Calculated properties

crystal, symmetry, system, theory, remark, result
K2TeSe3, P21/c, -, rVV10, doubtful: it includes the strain energy of another functional's geometry, heat of formation -0.7 eV per atom
AuZn2Ga, -, "(110)-cut slab, ~7 Å thick", DFT-r2SCAN, -, work function φ 4.5 eV
chalcopyrite silver aluminum sulfide, "I-42d, #122", "lithium replacing aluminum, 1 in every 10 substituted", DFT-PBEsol, -, energy of substitution 2.3 eV
cotunnite-type manganese(II) fluoride, -, "(001) slab, 13.7 Å thick film", DFT-HSE06, not the ground state, E_vac − E_VBM 7.5 eV
IrRhCoNi, "R3m, #160", "(11-20) slab, 3.9 Å thick film", DFT-PBEsol, -, ⟨d_NN⟩ 2.379 angstrom; slab thickness between the outermost nuclei 2.490 angstrom; shortest nearest-neighbor distance 2.223 angstrom
TaW6Al, "P4/mmm, #123", -, DFT-r2SCAN, -, DOS near E_F (about ±0.4 eV) 0.660 states/eV per atom
Mg2Ir5AlB2, "P4/mbm, #127", "neutral magnesium-on-iridium antisite (4-fold site), periodic cell with 40 atoms", vdW-DF2, -, DOS near E_F (about ±0.4 eV) 0.254 states/eV per atom
TiTaMnIr, "F-43m, #216", "(110) slab, 6.5 Å thick film", DFT-PBEsol, -, DOS near E_F (about ±0.2 eV) 0.934 states/eV per atom
MoReS4, "Pm, #6", -, PET-OMat-S+D3(BJ) (machine-learned potential), -, cell volume per atom 17 Å³ per atom
KNaHg2Br6, "R-3, #148", "(11-20) slab, 10.7 Å thick film", DFT (LDA), -, computed E_g^dir 2.626 eV
LiLa2RuO6, P21/c, "neutral Li-on-La antisite, 40-atom cell, from the pure elements", r2SCAN+D3(BJ), not the ground state; doubtful: it includes the strain energy of another functional's geometry, formation enthalpy 7.9 eV
AgAu3In, C2/c, -, PET-OMat-S (machine-learned potential), -, cell volume per atom 19 Å³ per atom